Calculated properties

* the reaction SiClCH3* → CH3* + SiCl* on Mo(110): rev-vdW-DF2 (remark: not checked against measurements) ΔE_r (each adsorbed species calculated separately) -0.83 eV
* clean Ru(0001), reaction Ru(EtCp)2 → C14H17Ru* + H* (by C-H scission; Ru(EtCp)2 = bis(ethylcyclopentadienyl)ruthenium) at a full inhibitor layer of acetylacetone (enol) (bound by Hacac → C5H7O2* + ½ H2; 2.5 per nm²), lateral cell area: 1.57 nm²: optB88-vdW//r2SCAN+rVV10 (remark: not checked against measurements; the inhibitors move aside, over an unknown barrier) E(adsorbed products) − E(separated reactants) -0.53 eV